## Fe3Au (Pm-3m)
r2SCAN results
elastic Debye temperature θD: 92.85 K

## Rb₂TeO₃ (C2/m, monoclinic), +2% biaxial strain in the (010) plane, other dimensions held
HSE06@PBE results
calculated bandgap energy: 4.86 eV